Q: What does linear response in r²SCAN give for CaLa2Si2S2 in R-3m, No. 166?
A: The e-ph coupling parameter λ from the r²SCAN meta-GGA is 0.47.

Q: What does linear response in r²SCAN give for Ti2Pt15Sn3 in R-3m?
A: The e-ph coupling parameter λ from the r²SCAN meta-GGA is 0.17.

Task: estimate the linear response in r²SCAN result for ε-Ag3Sn.
Answer: e-ph coupling parameter λ from the r²SCAN meta-GGA 0.35

Q: What does linear response in r²SCAN give for La7Te8 (lanthanum telluride) in Fm-3m, No. 225?
A: The e-ph coupling parameter λ from the r²SCAN meta-GGA is 0.29.

Task: estimate the linear response in r²SCAN result for the Li-La-Mg compound LiLaMg2 in P4/nmm, No. 129.
Answer: e-ph coupling parameter λ from the r²SCAN meta-GGA 0.20

Task: estimate the linear response in r²SCAN result for D022 TaPt3 in I4/mmm, No. 139.
Answer: e-ph coupling parameter λ from the r²SCAN meta-GGA 0.22

Q: What does linear response in r²SCAN give for In3S4 in P3m1?
A: The e-ph coupling parameter λ from the r²SCAN meta-GGA is 0.42.

Task: estimate the linear response in r²SCAN result for Ti2GaN MAX phase.
Answer: e-ph coupling parameter λ from the r²SCAN meta-GGA 0.29

Q: What does linear response in r²SCAN give for Tc4GeSi in P4/mmm?
A: The e-ph coupling parameter λ from the r²SCAN meta-GGA is 0.47.

Task: estimate the linear response in r²SCAN result for Mg2AgB3 in Cmcm.
Answer: e-ph coupling parameter λ from the r²SCAN meta-GGA 0.40

Q: What does linear response in r²SCAN give for Cu5HgSn2Te4Se4 in P-42m, No. 111?
A: The e-ph coupling parameter λ from the r²SCAN meta-GGA is 0.11.